Simulation summary

Bi4V2O11 [Cm, monoclinic], H interstitial defect (H_i) by hybrid DFT (HSE06) (remark: further charges may be stable; The perfect crystal gains by a distortion that a defect or a carrier set off in another calculation, so it is probably unstable at 0 K, and these numbers are for the undistorted form) => donor level (+/0) above Ev 2.55 eV, donor level (+/0) below Ec 1.15 eV
distorted antiperovskite Ca3AsN, O atom occupying an As lattice site (O_As) by r²SCAN with HSE06 band edges => donor level (+/0) above Ev 1.12 eV, donor level (+/0) below Ec 0.58 eV, acceptor level (0/-) above Ev 1.51 eV, acceptor level (0/-) below Ec 0.20 eV
HfZr3O8 [I-42m], Zr on Hf's site by r²SCAN with HSE06 band edges => transition level (2+/0) above Ev 1.16 eV, transition level (2+/0) below Ec 4.67 eV
HgCdTe2 [Cm, monoclinic], vacant Cd site (Va_Cd), site 2a at 0.75 0 0.25 by r²SCAN+rVV10 with HSE06 band edges => transition level (0/2-) above Ev 0.22 eV, transition level (0/2-) below Ec 0.51 eV
Hg2(AsO4)F [C2/c, monoclinic], O on the F site (O_F) by hybrid DFT (HSE06) => donor level (+/0) above Ev 0.39 eV, donor level (+/0) below Ec 1.82 eV, acceptor level (0/-) above Ev 1.03 eV, acceptor level (0/-) below Ec 1.18 eV
Sc11Nb3O24 [P1, triclinic], vacant Nb site (Va_Nb), site 1a at 0.39 0.68 0.84 by hybrid DFT (HSE06) => triple donor level (3+/2+) above Ev 1.12 eV, triple donor level (3+/2+) below Ec 3.68 eV, acceptor level (0/-) above Ev 1.58 eV, acceptor level (0/-) below Ec 3.21 eV, transition level (-/5-) above Ev 2.04 eV, transition level (-/5-) below Ec 2.76 eV
BaSr3Ti4O12 [P4/mmm], O vacancy, site 2h at 0.5 0.5 0.25 by hybrid DFT (HSE06) (remark: further charges may be stable; By its imaginary polar vibration the perfect crystal would distort at 0 K, and these numbers are for the undistorted form) => double donor level (2+/+) above Ev 3.29 eV, double donor level (2+/+) below Ec 0.00 eV, donor level (+/0) above Ev 3.29 eV, donor level (+/0) below Ec 0.00 eV
ZnO, vacancy–Mg complex (Va_O–Mg_Zn) by hybrid DFT (HSE06) => transition level (2+/0) above Ev 1.76 eV, transition level (2+/0) below Ec 0.77 eV
AlN, Si–Li complex (Si_Al–Li_Al) by PBE0 => donor level (+/0) above Ev 1.03 eV, acceptor level (0/-) above Ev 1.72 eV
Ag2CuAsS4 [I-4, tetragonal], vacant Ag site (Va_Ag), site 2c at 0 0.5 0.25 by hybrid DFT (HSE06) => acceptor level (0/-) above Ev 0.10 eV, acceptor level (0/-) below Ec 1.24 eV
Sr3CaHf4O12 [Pm], Li on Ca's site by DD-RSH-CAM => donor level (+/0) above Ev 1.64 eV, donor level (+/0) below Ec 5.66 eV, acceptor level (0/-) above Ev 1.91 eV, acceptor level (0/-) below Ec 5.39 eV
Mg6SnO8 [Fm-3m, cubic], Al atom occupying a Sn lattice site (Al_Sn) by hybrid DFT (HSE06) (remark: further charges may be stable; The perfect crystal gains by a distortion that a defect or a carrier set off in another calculation, so it is probably unstable at 0 K, and these numbers are for the undistorted form) => acceptor level (0/-) above Ev 0.82 eV, acceptor level (0/-) below Ec 4.75 eV